Calculated properties

Hf5Te4 [I4/m, tetragonal], isolated Mn solute atom
functional: DFT (r2SCAN)
remark: it replaces Hf; with a chemical potential of -0.25 eV for the replaced atom
solution energy E_sol (elemental solute reference): 0.56 eV

ZnRhTb [Pnma, orthorhombic], isolated Cu solute atom
functional: DFT (r2SCAN)
remark: it replaces Rh; with a chemical potential of -1.45 eV for the replaced atom
solution energy E_sol (elemental solute reference): -0.19 eV

Ca [Im-3m, cubic], isolated Sn solute atom
functional: DFT (r2SCAN)
remark: it replaces Ca
solution energy E_sol (elemental solute reference): -1.28 eV
dissolution enthalpy under solute-saturated conditions: 1.02 eV
solute relaxation volume: -43.1 Å³ per solute atom

ThCr2Si2-type Ir2SmSi2, isolated P solute atom
functional: DFT (r2SCAN)
remark: it replaces Si; with a chemical potential of -1.43 eV for the replaced atom
solution energy E_sol (elemental solute reference): -1.21 eV

Ti2AlN [P63/mmc], dilute Ru solute
functional: DFT (r2SCAN)
remark: it replaces Al; with a chemical potential of -0.78 eV for the replaced atom
solution energy E_sol (elemental solute reference): -0.30 eV

SnSc3C [Pm-3m, cubic], dilute O-on-C substitution
functional: DFT (r2SCAN)
remark: with a chemical potential of -2.45 eV for the replaced atom
solution energy E_sol (elemental solute reference): -6.19 eV

Nb4CrS8 [P6_3/mmc, hexagonal], isolated Al solute atom
functional: DFT (r2SCAN)
remark: it replaces Cr; with a chemical potential of -2.48 eV for the replaced atom
solution energy E_sol (elemental solute reference): -2.54 eV

Zr5Te4 [I4/m], dilute Si solute
functional: DFT (r2SCAN)
remark: it replaces Te; with a chemical potential of -2.06 eV for the replaced atom
solution energy E_sol (elemental solute reference): -0.57 eV

B2 AlNi [Pm-3m, cubic], isolated S solute atom
functional: DFT (r2SCAN)
remark: it replaces Al; with a chemical potential of -1.14 eV for the replaced atom
solution energy E_sol (elemental solute reference): 1.52 eV

perovskite AlTi3C, isolated Co solute atom
functional: DFT (r2SCAN)
remark: it replaces Al; with a chemical potential of -0.95 eV for the replaced atom
solution energy E_sol (elemental solute reference): 0.08 eV

ε-Ag3Sn [Pmmn], dilute Sb solute
functional: DFT (r2SCAN)
remark: it replaces Sn; with a chemical potential of 0.0 eV for the replaced atom
solution energy E_sol (elemental solute reference): 0.10 eV

AlCu3 [Pmmn, orthorhombic], isolated Ag solute atom
functional: DFT (r2SCAN)
remark: it replaces Cu; with a chemical potential of -0.07 eV for the replaced atom
solution energy E_sol (elemental solute reference): 0.58 eV

L12 Mn3Ge [Pm-3m, cubic], isolated Zr solute atom
functional: DFT (r2SCAN)
remark: it replaces Mn; with a chemical potential of -0.05 eV for the replaced atom
solution energy E_sol (elemental solute reference): -0.03 eV

rock-salt TaC [Fm-3m], dilute Mo solute
functional: DFT (r2SCAN)
remark: it replaces Ta; with a chemical potential of -1.38 eV for the replaced atom
solution energy E_sol (elemental solute reference): 0.03 eV

Ti4GeSi7 [I2_12_12_1, orthorhombic], isolated Ru solute atom
functional: DFT (r2SCAN)
remark: it replaces Ti; with a chemical potential of -1.54 eV for the replaced atom
solution energy E_sol (elemental solute reference): -1.04 eV

Ti3AlN [Pm-3m], dilute Mo solute
functional: DFT (r2SCAN)
remark: it replaces Al; with a chemical potential of -0.78 eV for the replaced atom
solution energy E_sol (elemental solute reference): -0.20 eV

CoFeSi [Pnma, orthorhombic], isolated Ti solute atom
functional: DFT (r2SCAN)
remark: it replaces Fe; with a chemical potential of -0.18 eV for the replaced atom
solution energy E_sol (elemental solute reference): -0.86 eV

MnGa4 [Im-3m], dilute Si solute
functional: DFT (r2SCAN)
remark: it replaces Ga; with a chemical potential of -0.08 eV for the replaced atom
solution energy E_sol (elemental solute reference): 0.39 eV

B31 NiSi, isolated Ge solute atom
functional: DFT (r2SCAN)
remark: it replaces Si; with a chemical potential of -0.31 eV for the replaced atom
solution energy E_sol (elemental solute reference): 0.21 eV

orthorhombic PtSi [Pnma, orthorhombic], isolated Fe solute atom
functional: DFT (r2SCAN)
remark: it replaces Pt; with a chemical potential of -1.38 eV for the replaced atom
solution energy E_sol (elemental solute reference): -0.71 eV

Ga4Ir4Sr3 [I-43m, cubic], isolated Sn solute atom
functional: DFT (r2SCAN)
remark: it replaces Ga; with a chemical potential of -1.1 eV for the replaced atom
solution energy E_sol (elemental solute reference): -0.83 eV

BiAuCa [F-43m, cubic], isolated Si solute atom
functional: r2SCAN+rVV10
remark: it replaces Bi; with a chemical potential of -0.56 eV for the replaced atom
solution energy E_sol (elemental solute reference): 0.02 eV

Y3Ge4 [Cmcm, orthorhombic], isolated As solute atom
functional: DFT (r2SCAN)
remark: it replaces Ge; with a chemical potential of -0.22 eV for the replaced atom
solution energy E_sol (elemental solute reference): -1.26 eV

Heusler Pd2MgSb, isolated Mn solute atom
functional: DFT (r2SCAN)
remark: it replaces Mg; with a chemical potential of -1.15 eV for the replaced atom
solution energy E_sol (elemental solute reference): -0.53 eV